DFT (r2SCAN) run on ordered SnSe0.5Te0.5 in Pmmn finished: D_calc = 6.088 g/cm3, avg. NN distance r_NN = 3.043 Å, unit-cell edge length a = 4.284 Å, length of lattice vector b = 7.652 Å, lattice parameter c = 7.388 Å, average nearest-neighbor distance at the 6-coordinate Sn site = 3.124 Å
DFT (r2SCAN) run on In1 La1 Si2 in P-3m1 finished: D_calc = 5.411 g/cm3, avg. NN distance r_NN = 2.728 Å, unit-cell edge length a = 4.317 Å, lattice parameter c = 11.79 Å, average nearest-neighbor distance at the 4-coordinate In site = 2.695 Å
DFT (r2SCAN) run on Cu3 S2 Se1 Ta1 Te1 in Cm finished: D_calc = 5.904 g/cm3, avg. NN distance r_NN = 2.372 Å, unit-cell edge length a = 7.843 Å, length of lattice vector b = 8.172 Å, lattice parameter c = 5.640 Å, conventional unit cell angle β = 91.71 °
DFT (r2SCAN) run on Ag1 S2 Y1 in P-421m finished: D_calc = 4.942 g/cm3, avg. NN distance r_NN = 2.636 Å, unit-cell edge length a = 6.545 Å, lattice parameter c = 4.092 Å, average nearest-neighbor distance at the 5-coordinate S site = 2.699 Å
DFT (PBEsol) run on Be1 Se2 Zn1 in P-4m2 finished: D_calc = 4.932 g/cm3, avg. NN distance r_NN = 2.296 Å, mean nearest-neighbour (NN) distance of zinc for a coordination number of 4 = 2.416 Å, mean nearest-neighbour (NN) distance of beryllium for a coordination number of 4 = 2.256 Å
hybrid DFT (HSE06) run on F6 Na2 Pt1 in Fm-3m finished: D_calc = 4.660 g/cm3, avg. NN distance r_NN = 2.128 Å, unit-cell edge length a = 7.969 Å, average nearest-neighbor distance at the 12-coordinate Na site = 2.818 Å
DFT (r2SCAN) run on Hf1 Se4 Sr2 in Pbam finished: D_calc = 5.601 g/cm3, avg. NN distance r_NN = 2.784 Å, unit-cell edge length a = 7.667 Å, length of lattice vector b = 12.46 Å, lattice parameter c = 4.158 Å, average first-shell bond length around the Se site = 2.720 Å
DFT (r2SCAN) run on GaAl3P3As in Pm finished: D_calc = 3.139 g/cm3, avg. NN distance r_NN = 2.379 Å, unit-cell edge length a = 6.412 Å, length of lattice vector b = 3.896 Å, lattice parameter c = 6.746 Å, conventional unit cell angle β = 90.02 °
DFT (r2SCAN) run on HfReB2 in Amm2 finished: D_calc = 14.46 g/cm3, avg. NN distance r_NN = 2.106 Å, unit-cell edge length a = 3.124 Å, length of lattice vector b = 3.272 Å, lattice parameter c = 8.679 Å, average nearest-neighbor distance at the 6-coordinate Re site = 2.360 Å
DFT (r2SCAN) run on N1 O1 Ta1 in I41md finished: D_calc = 8.880 g/cm3, avg. NN distance r_NN = 1.952 Å, unit-cell edge length a = 3.914 Å, lattice parameter c = 10.30 Å, d_min(Ta–any atom) = 1.944 Å
hybrid DFT (HSE06) run on Sr2Ca2Zn2P2BiSb in Cm finished: D_calc = 4.769 g/cm3, avg. NN distance r_NN = 2.742 Å, unit-cell edge length a = 16.29 Å, length of lattice vector b = 4.353 Å, lattice parameter c = 7.649 Å, conventional unit cell angle β = 90.44 °
DFT (r2SCAN) run on Cs2 Ga1 H6 Na1 in Fm-3m finished: D_calc = 3.836 g/cm3, avg. NN distance r_NN = 2.116 Å, unit-cell edge length a = 8.578 Å, average nearest-neighbor distance at the 6-coordinate Ga site = 1.794 Å
DFT (r2SCAN) run on Hg1 Li4 N2 in R-3m finished: D_calc = 5.545 g/cm3, avg. NN distance r_NN = 2.040 Å, unit-cell edge length a = 3.594 Å, lattice parameter c = 20.58 Å, average nearest-neighbor distance at the 2-coordinate Hg site = 2.092 Å
hybrid DFT (HSE06) run on S2 Se2 Sn1 Zn2 in C2 finished: D_calc = 4.543 g/cm3, avg. NN distance r_NN = 2.398 Å, unit-cell edge length a = 12.22 Å, length of lattice vector b = 5.592 Å, lattice parameter c = 5.627 Å, conventional unit cell angle β = 116.3 °
DFT (r2SCAN) run on ordered AlAs0.25Sb0.75 in P3m1 finished: D_calc = 4.097 g/cm3, avg. NN distance r_NN = 2.591 Å, unit-cell edge length a = 4.268 Å, lattice parameter c = 14.08 Å, average nearest-neighbor distance at the 4-coordinate Al site = 2.624 Å
DFT (r2SCAN) run on Ag3 Pt1 in Pm-3m, uniaxial strain ∥ [001]: +1% finished: D_calc = 12.93 g/cm3, avg. NN distance r_NN = 2.853 Å, shortest bond length from Pt to its first coordination sphere = 2.853 Å, distance from platinum to the furthest atom in its first coordination sphere = 2.873 Å, ⟨ε_⊥⟩ = -0.398 %
DFT (r2SCAN) run on ordered K0.5Na0.5Mg0.5Zn0.5P in Pmm2 finished: D_calc = 2.677 g/cm3, avg. NN distance r_NN = 2.756 Å, mean nearest-neighbour (NN) distance of magnesium for a coordination number of 4 = 2.553 Å, mean nearest-neighbour (NN) distance of zinc for a coordination number of 4 = 2.553 Å
DFT (r2SCAN) run on K2ZrTeO6 in Fm-3m finished: D_calc = 5.021 g/cm3, avg. NN distance r_NN = 2.127 Å, unit-cell edge length a = 8.041 Å, average nearest-neighbor distance at the 6-coordinate Zr site = 2.093 Å
r2SCAN+rVV10 run on Pb1 S6 Si2 Sn1 in P312 finished: D_calc = 3.989 g/cm3, avg. NN distance r_NN = 2.270 Å, unit-cell edge length a = 6.399 Å, lattice parameter c = 6.743 Å, average first-shell bond length around the S site = 2.137 Å
DFT (r2SCAN) run on IrPd3 in I4/mmm finished: D_calc = 14.51 g/cm3, avg. NN distance r_NN = 2.738 Å, unit-cell edge length a = 3.906 Å, lattice parameter c = 7.674 Å, average nearest-neighbor distance at the 12-coordinate Pd site = 2.746 Å
DFT (PBEsol) run on AuAsS in Pnma finished: D_calc = 7.528 g/cm3, avg. NN distance r_NN = 2.336 Å, unit-cell edge length a = 11.74 Å, length of lattice vector b = 4.031 Å, lattice parameter c = 5.666 Å, average nearest-neighbor distance at the 4-coordinate Au site = 2.474 Å
DFT (PBEsol) run on Ba1 Mg1 N2 Rh2 in P4/mmm finished: D_calc = 6.190 g/cm3, avg. NN distance r_NN = 2.128 Å, unit-cell edge length a = 5.348 Å, lattice parameter c = 3.709 Å, average nearest-neighbor distance at the 4-coordinate Ba site = 2.674 Å
DFT (r2SCAN) run on LaCd2SnGe in I4mm finished: D_calc = 7.348 g/cm3, avg. NN distance r_NN = 2.898 Å, unit-cell edge length a = 4.404 Å, lattice parameter c = 12.94 Å, average nearest-neighbor distance at the 4-coordinate Cd site = 2.884 Å
DFT (r2SCAN) run on ordered TaSb0.25As1.75 in P1 finished: D_calc = 10.15 g/cm3, avg. NN distance r_NN = 2.630 Å, unit-cell edge length a = 5.046 Å, length of lattice vector b = 6.890 Å, lattice parameter c = 7.127 Å, mean nearest-neighbour (NN) distance of arsenic for a coordination number of 5 = 2.713 Å